Within r2SCAN meta-GGA, rhombohedral GaW2C (space group R3m, no. 160) is found to have a computed electronic band gap of 0.00 eV.
scheelite calcium wolframate (uniaxial strain ∥ [001]: -1.5%) was studied in r2SCAN meta-GGA, where its computed electronic band gap equals 4.48 eV.
monoclinic PdNbTaSe6 (space group Cm, no. 8) (cell parameters taken from TaNbPdS6) was studied in HSEsol, where its computed electronic band gap equals 0.00 eV.
Within DFT (PBEsol), tetragonal InPd2Pt (space group P4/mmm, no. 123) is found to have a computed electronic band gap of 0.00 eV.
hexagonal TiSc3N2 (space group P63/mmc, no. 194) (pressure: 6 GPa) was studied in DFT-LDA, where its computed electronic band gap equals 0.00 eV.
SnTaMoS6 (space group P3m1) was studied in M06-SX, where its computed electronic band gap equals 0.00 eV.
Within revM06, NiAs-type BaO (space group P63/mmc) is found to have a computed electronic band gap of 5.40 eV. Measurements on BaO (phase not stated) find a band gap of 3.98 eV (2 K, direct, at X).
Within HSE06 hybrid DFT, hexagonal SnZnMg (space group P63/mmc, no. 194) (cell parameters taken from MgZnGe) is found to have a computed electronic band gap of 0.00 eV.
LuS2 (space group P21/c) (on the lattice of GdS2) was studied in HSE06 hybrid DFT, where its computed electronic band gap equals 1.28 eV.
trigonal Bi3Al2Ga (space group P3m1, no. 156) (cell parameters taken from GaAl2Sb3) was studied in HSE06 hybrid DFT, where its computed electronic band gap equals 0.23 eV.
monoclinic PbGe6S2Se5 (space group C2/m, no. 12) was studied in vdW-DF2, where its computed electronic band gap equals 0.00 eV.
Within HSE06 hybrid DFT, cubic GeSiO3 (space group Pm-3m, no. 221) is found to have a computed electronic band gap of 3.51 eV.
tetragonal ZnNiAs (space group P4/nmm, no. 129) was studied in DFT (PBEsol), where its computed electronic band gap equals 0.00 eV.
Within DFT (PBEsol), trigonal MnBa3Sb2O6 (space group P-3m1, no. 164) (pressure: 6 GPa) is found to have a computed electronic band gap of 0.00 eV.
tetragonal BiCo3 (space group I4/mmm, no. 139) was studied in PBEsol+DMFT, where its computed electronic band gap equals 0.00 eV.
Within HSEsol, NiCuAl (space group Imma) (at 3 GPa) is found to have a computed electronic band gap of 0.00 eV.